First-principles data

loss of one H atom from adsorbed CH3C(CH2)NC to the Ni(111) surface, leaving CH3C(CH)NC* and H* by r²SCAN+rVV10//rev-vdW-DF2 (remark: the same calculation in rev-vdW-DF2 missed its lab check) => activation energy from the adsorbed reactant 0.71 eV